Calculated properties

## monoclinic ZrO2 [P21/c], Y on Zr's site next to interstitial H, charge +1, spin 1/2, about C1 symmetry, nucleus: Zr with 7 O at 2.06 to 2.31 Å, 2.13 Å from the atom with the most spin
hybrid DFT (HSE06) results
remark: a lower, rearranged state exists; the sign means little, as η is near 1
quadrupole coupling eQVzz/h of ⁹¹Zr: -24.5 MHz
field-gradient asymmetry η: 0.96

## ordered Hf<sub>0.5</sub>Zr<sub>0.5</sub>O<sub>2</sub> [#7], Mg incorporated on the Hf sublattice adjacent to La incorporated on the Hf sublattice, polar orthorhombic phase, Hf and Zr in alternate (001) planes, charge 0, spin 1/2, about C1 symmetry, nucleus: Zr with 7 O at 2.05 to 2.27 Å, 2.09 Å from the atom with the most spin
DD-PBE0 on HSE06 geometries results
remark: a lower, rearranged state exists
quadrupole coupling eQVzz/h of ⁹¹Zr: 25.0 MHz
net spin on the atom (in its Voronoi cell): -0.014 electrons

## monoclinic hafnium oxide, Zr incorporated on the Hf sublattice adjacent to In incorporated on the Hf sublattice, charge 0, spin 1/2, about C1 symmetry, nucleus: Zr with 7 O at 2.02 to 2.27 Å, part of the defect, 3.87 Å from the atom with the most spin
hybrid DFT (HSE06) results
quadrupole coupling eQVzz/h of ⁹¹Zr: -27.6 MHz
field-gradient asymmetry η: 0.32
net spin on the atom (in its Voronoi cell): -0.001 electrons